## WMo3S6Te2 (space group P-6m2), neutral Mo vacancy (next to 6 S), 36-atom cell, from the pure elements
r2SCAN+rVV10 results
formation energy: 6.12 eV

## tetragonal Sc3Pd12Sb (space group P4/mmm), neutral V_{Pd} (site 2 of 5), 32-atom cell, chemical potentials of the pure elements
vdW-DF3-opt2 results
remark: doubtful: it includes the strain energy of another functional's geometry
formation energy: 0.99 eV

## trigonal SrYPt2P2 (space group P-3m1), neutral V_{Y}, 24-atom cell, chemical potentials of the pure elements
vdW-DF-cx results
remark: doubtful: it includes the strain energy of another functional's geometry
formation energy: 5.81 eV

## orthorhombic InB3P2As2 (space group Amm2), neutral P_{As}, 72-atom cell, chemical potentials of the pure elements
LDA results
remark: doubtful: it includes the strain energy of another functional's geometry
formation energy: -0.49 eV

## trigonal MgCd2S3 (space group P3m1), neutral V_{S} (next to 4 Cd), 24-atom cell, chemical potentials of the pure elements
r2SCAN+D4 results
remark: doubtful: it includes the strain energy of another functional's geometry
formation energy: 3.27 eV

## trigonal RbLiPdF6 (space group P312), neutral V_{F}, 27-atom cell, chemical potentials of the pure elements
PBEsol results
formation energy: 2.74 eV

## orthorhombic LaInOSe2 (space group Aem2), neutral V_{La}, 30-atom cell, chemical potentials of the pure elements
MACE-MPA-0 (machine-learned potential) results
formation energy: 10.70 eV

## Hf3NbC4 (space group Cmmm), neutral C interstitial, 32-atom cell, from the pure elements
OFR2 results
remark: doubtful: it includes the strain energy of another functional's geometry
formation energy: 4.38 eV

## YAg6Al4 (space group P-6m2), neutral Al vacancy (10-fold site), 33-atom cell, from the pure elements
r2SCAN results
remark: doubtful
formation energy: 1.27 eV

## tetragonal Ca2NbNi3As4 (space group P-4m2), neutral V_{As} (site 3 of 3), 30-atom cell, chemical potentials of the pure elements
PBEsol results
formation energy: 3.91 eV

## rhombohedral Ga7AlP4As4 (space group R3m), neutral Ga_{P} (site 4 of 4), 48-atom cell, chemical potentials of the pure elements
r2SCAN results
formation energy: 2.62 eV

## tetragonal YSc2Zn (space group P4/mmm), neutral B_{i}, 32-atom cell, chemical potentials of the pure elements
PET-OMat-S (machine-learned potential) results
formation energy: -0.04 eV

## tetragonal MgBeZn2O4 (space group I-42m), neutral Be_{Zn}, 40-atom cell, chemical potentials of the pure elements
HSE06 results
remark: doubtful: it includes the strain energy of another functional's geometry
formation energy: -2.15 eV

## trigonal TaMo2Se2Te4 (space group P3m1), neutral Mo_{Ta}, 36-atom cell, chemical potentials of the pure elements
optB88-vdW results
remark: doubtful: it includes the strain energy of another functional's geometry
formation energy: 0.52 eV

## rhombohedral HfTiN2 (space group R-3m), neutral Ti_{Hf}, 28-atom cell, chemical potentials of the pure elements
r2SCAN+SOC results
formation energy: -0.15 eV

## rhombohedral Y2SnN (space group R-3m), neutral V_{N}, 28-atom cell, chemical potentials of the pure elements
PBEsol results
formation energy: 4.59 eV

## rhombohedral Ti4NbC3N2 (space group R-3m), neutral V_{Nb}, 40-atom cell, chemical potentials of the pure elements
HSE06 results
remark: doubtful: it includes the strain energy of another functional's geometry
formation energy: 6.15 eV

## orthorhombic In8PAs6Sb (space group Fmm2), neutral V_{In} (next to 3 As and 1 Sb), 32-atom cell, chemical potentials of the pure elements
PBEsol results
remark: doubtful
formation energy: 2.68 eV

## cubic YAu5 (space group F-43m), neutral V_{Au} (6-fold site), 24-atom supercell, Y-rich conditions
TM results
remark: doubtful: it includes the strain energy of another functional's geometry
formation energy: 0.27 eV

## Ca2SnS4 (space group Pbam), neutral H interstitial, 28-atom cell, from the pure elements
vdW-DF3-opt2 results
remark: doubtful: it includes the strain energy of another functional's geometry
formation energy: 0.50 eV

## rhombohedral Ca2SnBiO6 (space group R3), neutral Sn_{Ca} (site 1 of 2), 30-atom cell, chemical potentials of the pure elements
MACE-MPA-0 (machine-learned potential) results
formation energy: 1.46 eV

## trigonal CdZn2S2Te (space group P3m1), neutral V_{Cd}, 24-atom cell, chemical potentials of the pure elements
r2SCAN+D4 results
remark: doubtful
formation energy: 3.25 eV

## orthorhombic Hf2Zn3In (space group Fmmm), neutral Hf_{In}, 36-atom cell, chemical potentials of the pure elements
HSE06 results
remark: doubtful: it includes the strain energy of another functional's geometry
formation energy: 1.63 eV

## orthorhombic Cd2SSe (space group Pmm2), neutral V_{Cd} (site 6 of 6), 32-atom cell, chemical potentials of the pure elements
HSE06 results
remark: doubtful: it includes the strain energy of another functional's geometry
formation energy: 4.47 eV

## triclinic GeSi2C2Sn (space group P1), neutral Sn_{Ge}, 24-atom cell, chemical potentials of the pure elements
PET-OMat-S (machine-learned potential) results
remark: doubtful: the cell isn't fully relaxed
formation energy: 1.66 eV

## GaSF, neutral V_{Ga} in a sheet, 48-atom cell, chemical potentials of the pure elements
WC results
remark: doubtful: it includes the strain energy of another functional's geometry
formation energy: 5.94 eV

## tetragonal LaAu6Si2 (space group P4/mmm), neutral V_{Si}, 36-atom cell, chemical potentials of the pure elements
r2SCAN+D4 results
remark: doubtful: it includes the strain energy of another functional's geometry
formation energy: 1.16 eV

## triclinic Si8Ge5Sn3 (space group P1), neutral V_{Ge} (site 2 of 5), 32-atom cell, chemical potentials of the pure elements
BEEF-vdW results
remark: doubtful: it includes the strain energy of another functional's geometry
formation energy: 2.02 eV

## triclinic Ag2AlAsS4 (space group P1), neutral He_{i}, 32-atom cell, chemical potentials of the pure elements
PBEsol+D3(BJ) results
remark: doubtful: it includes the strain energy of another functional's geometry
formation energy: 0.31 eV

## tetragonal MnAu7In2Sb2 (space group I4/mmm), neutral V_{In}, 24-atom cell, chemical potentials of the pure elements
PET-OMat-S (machine-learned potential) results
remark: not the ground state
formation energy: 1.19 eV

## tetragonal Ba2Au (space group I4/mcm), neutral V_{Au}, 24-atom supercell, Ba-rich conditions
PBEsol results
formation energy: 0.14 eV

## HgZnTe2 (space group P1), neutral Zn interstitial, 24-atom cell, from the pure elements
PBEsol results
formation energy: 0.55 eV